First-principles data

With PBEsol on HSE06 geometries, we obtain for rhenium substituting for gallium (ReGa) in monoclinic gallium(III) oxide (charge +3, spin 1/2, on the Ga site with 6 O at a mean 2.00 Å, about Cs symmetry, nucleus: Ga with 4 O at 1.81 to 1.94 Å, 3.53 Å from the atom with the most spin, mean of 2 alike) (remark: the isotropic part lacks core polarization) an A_iso(⁶⁹Ga) of 14.2 MHz and a ⁶⁹Ga anisotropic hyperfine parameter b (A∥ = a + 2b) of 1.13 MHz. Calculations on scandium substituting for silicon (ScSi) in 4H-silicon carbide (P63mc) (4H polytype, charge 0, spin 1/2, on the quasi-cubic site of Si, about Cs symmetry, nucleus: C with 4 Si at 1.87 to 1.90 Å, 2.82 Å from the atom with the most spin, mean of 2 alike) with PBEsol on HSE06 geometries yield an isotropic ¹³C hyperfine coupling constant of 6.11 MHz, a b(¹³C) (where A∥ = a + 2b) of 6.96 MHz and an integrated spin magnetization in the atom's Voronoi volume of 0.064 electrons. With LAK with a full core hole on r²SCAN geometries, we obtain for the mean spectrum of 8 random O atoms in amorphous 2:1:1 indium-gallium-zinc oxide (defect-free, melt-quenched sample 7, broadened by 1 eV, energy scale aligned to the experimental peak of ZnO) (remark: not checked against measurements; a learned potential made the glass) an O K-edge σ_abs at peak 1 of 2 of 0.89 Mb and an O K-edge absorption cross section at the 2nd of 2 peaks of 0.80 Mb. Calculations on SiH3SiH2 on iPr-amd-precovered Co/Si-terminated CoSi(100) (1.3 iPr-amd/nm²) (1.56 nm² cell, iPr-amd: N,N'-diisopropylacetamidinate) with r²SCAN+rVV10//rev-vdW-DF2 (remark: the same calculation in rev-vdW-DF2 missed its lab check on clean surfaces; the slab's lower magnetic state isn't used; the clean surface's cell may differ in width) yield a change in adsorption energy relative to the clean surface (positive = weaker binding) of -0.10 eV. Calculations on the reaction AlH3(N(CH3)3)* → AlH2(N(CH3)3)* + H* on Mo(110) precovered with 2.3 acac per nm² (1.75 nm² cell, acac: acetylacetonate) with r²SCAN+rVV10//rev-vdW-DF2 (remark: the same calculation in rev-vdW-DF2 missed its lab check on clean surfaces' barriers; it may split as it lands; the layer has a lower arrangement that the search missed) yield a barrier height from the adsorbed reactant to the transition state of 0.07 eV. Calculations on a neutral Y atom on Ga's site in clean GaN(0001) 2x2, Ga adatom model (1.05 nm² slab cell) with r²SCAN+rVV10 (remark: includes a rearrangement of the surface) yield a mean length of the Y atom's bonds to the host (in the top atomic layer (a site that bears an adatom)) of 2.38 Å, a mean Y–host bond length in the top atomic layer (a threefold site) of 2.24 angstrom, a mean Y–host bond length with Y two atomic layers below the topmost layer of 2.21 angstrom and an average bond length between Y and its host neighbors in the fifth atomic layer of 2.21 angstrom. Calculations on N on O's site near the interface of amorphous Al2O3 on amorphous InGaZnO4 (2.5 Å into the amorphous InGaZnO4 from interface 1) with TASK (remark: one site in one model; includes a wider rearrangement of the stack; the same calculation in HSE06 missed its lab check) yield a (+5/-1) charge transition level above the VBM of amorphous InGaZnO4 of 1.09 eV. Calculations on the reaction Al-O + H2 → Al-H + H-O of one molecule with one Al-O bond in amorphous phase of Zr2Al2O7 (one site chosen for a low-lying TS, bond length 1.86 Å, attacked Al neighbors: 5 O, leaving O neighbors: 2 Al + 2 Zr, angles to the bond: 90°, 132°, 140°) with PBE0-D3(BJ) on r²SCAN+rVV10 geometries (remark: barely checked against measurements; a learned potential made the glass; probably about 0.2 eV too low, to judge by coupled cluster on molecules; the search is unsure in glasses with a metal) yield a ΔE‡ (relative to the separated gas molecule and glass) of 1.12 eV and an Ea (from the molecule's lowest state next to the bond) of 0.33 eV. Calculations on an O atom (bonded to 1 In, 1 Ga and 2 Zn at 1.94 to 2.14 Å) in amorphous In-Ga-Zn oxide (In:Ga:Zn = 2:1:3) (defect-free, quenched sample 6) with r²SCAN (remark: such values missed their lab check; a learned potential made the glass; the sign means little, as η is near 1) yield a ¹⁷O NMR quadrupolar coupling parameter C_Q of 3.99 MHz and an electric-field-gradient (EFG) asymmetry η of 0.92. Calculations on the ligand substitution [Bi(C2H3O2)(H2O)6]²⁺ + C2H3O2⁻ ⇄ [Bi(C2H3O2)2(H2O)5]⁺ + H2O in aqueous medium (ligand, in any protonation state: acetate) with ωB97M-V/C-PCM//B3LYP-D4 with no outer waters (remark: the same calculation in ωB97M-V/SMD missed its lab check) yield a log K for binding at 25 °C of 14.9. With HSE, we obtain for technetium substituting for silicon (TcSi) in alpha-quartz silicon dioxide (charge -1, spin 2, about C2 symmetry, nucleus: O with 1 Si at 1.57 Å and 1 Tc at 1.93 Å, 1.93 Å from the atom with the most spin, mean of 2 alike) an isotropic ¹⁷O hyperfine constant A_iso of -7.17 MHz, a ¹⁷O anisotropic hfi parameter (A∥ − a)/2 of 2.10 MHz, a CQ(¹⁷O) of -3.64 MHz, an EFG asymmetry (Vxx − Vyy)/Vzz of 0.29, an integrated spin magnetization in the atom's Voronoi volume of 0.154 electrons and an integrated s spin density inside the atomic PAW sphere of 0.004 electrons. With PBEsol with a finer k-mesh on r²SCAN+rVV10 geometries, we obtain for a ferroelectric o-phase (Pca21) Hf0.5Zr0.5O2 (001) layer between two grounded Mo (110) contacts (8 cation planes, ordered alloy, bcc Mo strained to fit, abrupt single-domain slab, polarization taken from cubic fluorite, bottom to top, H interstitial sitting between cation planes 3 and 4 from the bottom, one per 79 Å², neutral cell) (remark: not checked against measurements) an added-H formation energy with H2 at 0 K as reference, no corrections of 1.00 eV. Calculations on the etch step *TiF + HF(g) → *TiF-F + H (on 1 O) (HF splitting its H-F bond) on fluorinated anatase TiO2(001), with 4.7 terminal F per nm² (1.28 nm² cell) with RPBE//r²SCAN+rVV10 (remark: not checked against measurements; a higher saddle may lie on the way; the saddle covers only a later part of the step) yield an energy barrier from the adsorbed state of 0.16 eV, an ETS relative to the separated reactants of 0.36 eV and an overall barrier (largest rise from any state to a later one) of 0.36 eV. With r²SCAN+rVV10, we obtain for the reaction Sr-O + NH3 → Sr-NH2 + H-O of one molecule with one Sr-O bond in amorphous phase of SrTiO3 (for one 2.61 Å Sr–O bond giving a low product, where the attacked Sr has 8 O nearest neighbours and the leaving O has 1 Ti and 3 Sr at 87°, 104° and 159° to the bond) (remark: barely checked against measurements; a learned potential made the glass; other bonds change too; probably about 0.2 eV too low, to judge by coupled cluster on molecules; the search is unsure in glasses with a metal; the attacked bond doesn't fully break) a ΔE‡ (relative to the separated gas molecule and glass) of 0.42 eV and an Ea (from the molecule's lowest state next to the bond) of 0.25 eV. Calculations on the bottom Pt(111) / wurtzite Al0.67Sc0.33N (0001) / top Pd(111) capacitor at short circuit (8 cation planes thick, ordered alloy with zigzag chains of the rarer cation, fcc Pt and fcc Pd strained to fit the film, abrupt single-domain model, polarized toward the top interface, planes counted from the interface that the polarization points away from) with r²SCAN+rVV10 (remark: not checked against measurements) yield a LDOS at EF (cation plane 7) of 0.011 per eV per cation and a LDOS at EF (cation plane 8) of 0.018 per eV per cation. With rev-vdW-DF2, we obtain for the reaction Ru(dmbd)(CO)3* → Ru(CO)3* + dmbd* on Ru(10-15) precovered with 11.8 H per nm² (1.69 nm² cell, dmbd: 2,3-dimethylbutadiene) (remark: this method missed its lab check on clean surfaces' barriers; DFT didn't follow the whole path) a transition-state energy relative to the gas-phase reactant of -2.10 eV. Calculations on a freestanding (201)-oriented antipolar Pbca ZrO2 thin film with a thickness of 12 cation layers (clean slab, indexed to a 10.1 × 5.3 × 5.1 Å bulk cell) with r²SCAN+rVV10 (remark: not checked against measurements) yield a mean Bader charge of the cations in cation layer 1, counted inward from the surface and averaged over the two faces of 2.60 e, a mean Bader charge of the cations in cation layer 2, counted inward from the surface and averaged over the two faces of 2.66 e, a mean Bader charge of the cations in cation layer 3, counted inward from the surface and averaged over the two faces of 2.67 e, a mean Bader charge of the cations in cation layer 4, counted inward from the surface and averaged over the two faces of 2.68 e, a mean Bader charge of the cations in cation layer 5, counted inward from the surface and averaged over the two faces of 2.68 e and a mean Bader charge of the cations in cation layer 6, counted inward from the surface and averaged over the two faces of 2.68 e. Calculations on gaseous Al(OEt) (name: ethoxoaluminium) with binary-encounter-Bethe (BEB) theory on G0W0 levels//ωB97X-D3(BJ) (remark: not checked against measurements) yield a ⟨σ_ion v⟩ for Maxwellian electrons at kT_e = 2 eV of 5.4e-16 m³/s, a ⟨σ_ion v⟩ for Maxwellian electrons at kT_e = 3 eV of 3.5e-15 m³/s, a ⟨σ_ion v⟩ for Maxwellian electrons at kT_e = 5 eV of 1.9e-14 m³/s and a ⟨σ_ion v⟩ for Maxwellian electrons at kT_e = 10 eV of 8.8e-14 m³/s. With r²SCAN, we obtain for C diffusion along the Σ13 (320)[001] symmetric tilt grain boundary in fcc Cu (remark: this method missed its lab check) a substitutional C energy relative to the most stable C site there of 0.14 eV and a relative energy of interstitial C, referenced to the most stable C state there of 0.00 eV. With optB88-vdW//rev-vdW-DF2, we obtain for the reaction Al(MeCp)(CH3)2* → Al(MeCp)(CH3)* + CH3* on Al-terminated D023-ZrAl3(110) (remark: the same calculation in rev-vdW-DF2 missed its lab check; no saddle was found on the path) an energy of the highest point on the proposed path relative to the adsorbed reactant of 0.00 eV and a highest energy on the proposed pathway, relative to the vapour-phase reactant of -1.55 eV. With PBEsol on rescaled r²SCAN geometries, we obtain for a freestanding (10-11) thin film (t = 2.9 nm) of titanium (P63/mmc) (atomic layers: 26, termination: Ti (both surfaces), as-cut outer layer spacing: 0.37 Å) (remark: not checked against measurements) a per-atom excess energy E_exc vs. bulk (0 K) of 0.154 eV/atom and an excess energy per unit nominal surface area at 0 K of 2.12 J m-2. Calculations on an F atom (bonded to 3 Zn of the surface) of the adsorbed product of the step WF5* → WF4* + F* (earlier: WF6 dissociates at its bond to F) on wurtzite (B4) ZnO with a bare (10-10) surface (adsorbed at an areal density of 0.75/nm²) with HSE06 ΔSCF on r²SCAN+rVV10 geometries (remark: not checked against measurements; the product may have lower forms) yield a chemical shift ΔEb of the fluorine 1s binding energy relative to fluorine bonded to tungsten in WF6 vapour of -3.33 eV. With rev-vdW-DF2, we obtain for adsorbed COOH on Rh(211) (cyclopentadienyl precoverage 1.7 nm⁻²) (simulation cell of 1.78 nm² in the surface plane) (remark: this method missed its lab check on clean surfaces; the search may have missed a lower arrangement of the layer; the clean surface's cell may differ in width) a change in adsorption energy relative to the clean surface (positive = weaker binding) of -0.10 eV. Calculations on manganese substituting for titanium (MnTi) in titanium silicocarbide (P63/mmc) (energetically preferred site among the inequivalent ones) with r²SCAN yield a Bader charge on Mn of 0.90 e, an atomic magnetic moment of manganese of 2.74 μ_B, a V_rel of -3.6 Å³, a shortest Mn-C interatomic distance of 2.05 angstrom and a shortest Mn-Si interatomic distance of 2.62 angstrom. With RPBE//rev-vdW-DF2, we obtain for the reaction Ti(N(CH3)2)2Cl2* → Ti(CH3NCH2)(N(CH3)2)Cl2* + H* on Si-terminated C54-TiSi2(111) precovered with 13.9 H per nm² (simulation cell of 1.36 nm² in the surface plane) (remark: the surface itself rearranges; may include a further rebuilding of the surface; it binds differently on the clean surface) a change in transition-state energy from the clean surface, with both energies relative to the gas of 0.47 eV. With PBEsol (partly with r²SCAN force constants) + T-matrix and Boltzmann transport, we obtain for H on P's site in zinc-blende BP (F-43m) (charge +2, H relaxed off the site, no free-carrier scattering, 1e20 defects/cm³) (remark: the same calculation in r2SCAN missed its lab check on dopants that give free carriers; from a small supercell, whose images affect the defect strongly) a phonon heat conductivity at a temperature of 200 K of 197 W/(m·K), a phonon heat conductivity at a temperature of 400 K of 101 W/(m·K) and a phonon heat conductivity at a temperature of 600 K of 75.6 W/(m·K). Calculations on an As dangling bond (backed by two Ga and one Al) with Se in place of the As near the interface of Al2O3 on As-terminated GaAs(001) (1.0 Å into the GaAs from interface 2, the lower As-terminated (001) face of GaAs against Al2O3) with r²SCAN (remark: one site in one model; shallow levels aren't counted) yield a stable charge state across the GaAs band gap of 0.00 e. With r²SCAN, we obtain for an O atom (of a hydroxyl; neighbours In at 2.17 Å (which has 6 O), In at 2.40 Å (5 O), In at 2.47 Å (6 O); H at 0.972 Å; 0.97 Å from the defect) at an O vacancy holding two H (charge +2; as one H on metal and a hydroxyl; the missing O was bonded to 2 In and 1 Ga; nearest metals Ga at 1.8 Å, In at 2.3 Å, In at 2.9 Å, In at 3.7 Å and Ga at 3.7 Å) in amorphous In-Ga oxide (In:Ga = 1:1) (remark: such values missed their lab check; a learned potential made the glass) a ¹⁷O NMR quadrupolar coupling parameter C_Q of -5.90 MHz and an electric-field-gradient (EFG) asymmetry η of 0.60. Calculations on an In atom (bonded to 5 O; 3.61 Å from the defect) at an O vacancy (charge 0; the missing O was bonded to 2 In and 1 Zn; nearest metals In at 1.8 Å, Zn at 2.0 Å, In at 2.1 Å, In at 3.5 Å and Ga at 3.5 Å) in amorphous 4:2:3 indium-gallium-zinc oxide with HSE06 on r²SCAN geometries (remark: such values missed their lab check, which had only other elements; a learned potential made the glass; the sign means little, as η is near 1) yield a ¹¹⁵In nuclear quadrupole coupling constant (C_Q) of 189 MHz. Calculations on a pair made of gallium substituting for indium and silicon substituting for indium (GaIn–SiIn) in bixbyite indium(III) oxide (charge +1, C1 symmetry, local vibrational mode: the 2nd highest of 4 found about its light atoms, mainly a stretch of O-Si) with PBEsol at r²SCAN's lattice (remark: its lab check passed, but had no case like this) yield a vibrational frequency in the harmonic approximation of 718 cm^-1. With r²SCAN, we obtain for vacancy-mediated antimony diffusion in rhodium aluminide (Pm-3m) (substitutional on the Al site, paired with V_Al) (remark: this method missed its lab check; an upper bound) an activation energy of diffusion at a fixed vacancy concentration of 1.62 eV. Calculations on the reaction HfCl4 → HfCl3* + Cl* (dissociative adsorption) on bare p(2×2) reconstruction of Si(100), dimers buckled (1.18 nm² slab cell) with rev-vdW-DF2//r²SCAN+rVV10 (remark: not checked against measurements; a more strongly bound state lies off this path) yield an energy of adsorption before reaction, with negative values for bound states of -1.13 eV.